DFT results

formula  space group  theory  formation energy from the elements [eV atom⁻¹]
monoclinic VMn2Se3  P2_1/m  r2SCAN+rVV10  -0.79